With SevenNet-l3i5 (machine-learned potential), we obtain for Cd substituting for Ga in Mg2PdGa3 (P63/mmc) (1 in 18) a substitution energy E_sub of 0.33 eV.
Calculations on an As-on-Ge substitution (site 1 of 11) in triclinic ordered Ge0.6875Si0.3125 (No. 1) (1 in 44) with DFT (LDA) (remark: doubtful: it includes the strain energy of another functional's geometry) yield a substitution energy E_sub of 0.49 eV.
With BEEF-vdW, we obtain for a Sc-on-Y substitution in tetragonal Y2Pd9Te (No. 123) (1 in 4) (remark: doubtful: it includes the strain energy of another functional's geometry) a substitution energy E_sub of 0.19 eV.
With DFT-HSE06, we obtain for Sn substituting for Ga (next to 3 As and 1 P) in Ga3AlPAs3 (Pmm2) (1 in 12) (remark: doubtful: it includes the strain energy of another functional's geometry) a substitution energy E_sub of 2.02 eV.
With DFT-HSE06, we obtain for an As-on-S substitution in cubic MnNi3S4 (No. 215) (1 in 16) a substitution energy E_sub of 0.72 eV.
Calculations on Y substituting for Ca (next to 10 Ag and 8 Zn) in Ca2Ag5Zn5 (Pmmm) (1 in 4) with DFT-HSE06 (remark: doubtful: it includes the strain energy of another functional's geometry) yield a substitution energy E_sub of -0.16 eV.
With rVV10, we obtain for an In-on-Al substitution in L12 titanium trialuminide (1 in 24) (remark: doubtful: it includes the strain energy of another functional's geometry) a substitution energy E_sub of 1.06 eV.
With AM05, we obtain for a Hf-on-Zr substitution in L12 ZrRh3 (No. 221) (1 in 8) (remark: doubtful: it includes the strain energy of another functional's geometry) a substitution energy E_sub of -0.27 eV.
Calculations on a Ni-on-Zn substitution in Ti2ZnN MAX phase (1 in 8) with DFT-HSE06 yield a substitution energy E_sub of 0.73 eV.
Calculations on a Zr-on-Ti substitution in rhombohedral TiCu2Al4 (No. 160) (1 in 4) with PET-OMAD-S (machine-learned potential) yield a substitution energy E_sub of 0.24 eV.
With SevenNet-l3i5 (machine-learned potential), we obtain for a Zr-on-Sc substitution in monoclinic ScInGe2O7 (No. 5) (1 in 4) a substitution energy E_sub of 0.35 eV.
With r²SCAN+rVV10, we obtain for Cl substituting for Se (site 7 of 7) in a sheet of Sn4SSe7 (1 in 21) (remark: doubtful) a substitution energy E_sub of -0.85 eV.